## clean AlN(10-10) surface, F atom (bonded to Al of the surface) of reacted SiF4 (split into F3Si (on Al and N) and F (on Al)), coverage 1.08 per nm²
PBEsol ΔSCF on r²SCAN+rVV10 geometries results
remark: its lab check passed, but had no case like this; other products may be lower
F 1s XPS binding energy referred to the vacuum level of the surface before adsorption and calibrated to a single measured peak: 689.98 eV